{"compound": "glassy La2O3", "system": "reaction La-O + CH3OH → La-OCH3 + H-O of one molecule with one La-O bond, at a 2.41 Å La–O bond taken as representative, attacked La coordinated to 6 O, leaving O to 4 La at angles of 95°, 98° and 110° to the bond, FS", "method": "r2SCAN+rVV10", "remark": "a learned potential made the glass; other bonds change too; the molecule falls apart with no barrier; the attacked bond doesn't fully break; the search may have missed a lower form", "Bader charge on the attacked La atom [e]": 2.08, "net Bader charge on the departing O [e]": -1.40, "AIM charge on the oxygen atom from the reactant molecule [e]": -1.25, "QTAIM charge of the transferred H atom [e]": 0.61}